Simulation summary

[HSE06 with spin-orbit coupling where it matters, averaged at 300 K, over all directions] Be3 P2 in Cmmm, No. 65, carriers: holes: mean hole mass in HSE06 = 0.39 mₑ
[r²SCAN] Ni3 Si1 Ta2 in P6₃/mmc, No. 194: net moment = 0.48 μB/atom